When PtPdSi2 in Pmn2_1 (+1.12% shear deformation between [001] and [100]) is calculated with PBEsol, the average DOS within approximately ±0.2 eV of the Fermi level is 0.230 states/eV per atom, the elastic strain energy is 0.530 meV/atom and the τ_shear is 1.019 GPa.
When Y3CF5 in P-62m is calculated with SevenNet-l3i5 (machine-learned potential), the E_f is -2.89 eV/atom.
When HfZr3O8 in Amm2 (at 15 GPa) is calculated with PBE, the harmonic mean of the directional hole effective masses is 1.091 m0.
We ran GFN1-xTB (tight binding) on ScGa3O6 in Cm (+1.6% biaxial strain in the (001) plane) and found that its elastic strain energy is 3.909 meV/atom and its average in-plane stress (tensile positive) is 3.729 GPa.
When LuTbMn4 in F-43m is calculated with PBEsol, the E_f is 0.03 eV/atom.
We ran r²SCAN on V2MnRu in P4/mmm (remark: doubtful: it includes the strain energy of another functional's geometry) and found that its E_f is -0.24 eV/atom.
We ran PBE0@PBE on Pb2TeSeO6 in Pm (same cell size and shape as Ba2TeSeO6) and found that its computed bandgap energy is 4.34 eV.
We ran PBE+D3(BJ) on Hf3SnTe8 in P-3m1 and found that its average volume per atom is 29.3 Å³/atom.